Simulation summary

Q: What does PET-OMat-S (machine-learned potential) give for CrMo2WZr2 (C2/m, #12)?
A: The bulk modulus K is 187 GPa.

Q: What does GGA-PBEsol give for Mg3ZnS3Te (Pm)?
A: The bulk modulus K is 55 GPa.

Q: What does GGA-PBEsol give for Cu2MnNi (I-4m2, #119)?
A: The bulk modulus K is 172 GPa.

Task: estimate the PET-OMat-S (machine-learned potential) result for MgCdS2 (P-4m2).
Answer: bulk modulus K 54 GPa

Task: estimate the GGA-PBEsol result for AgGaPd2 (P4/mmm, #123).
Answer: bulk modulus K 158 GPa

Task: estimate the MEAM (force field) result for CoFeMn2 (I4/mmm, #139).
Answer: bulk modulus K 170 GPa

Task: estimate the PET-OMat-S (machine-learned potential) result for Gd2Co2BC3 (P1).
Answer: bulk modulus K 151 GPa

Q: What does PET-OMAD-S (machine-learned potential) give for Nb3W3Al2 (R32)?
A: The bulk modulus K is 191 GPa.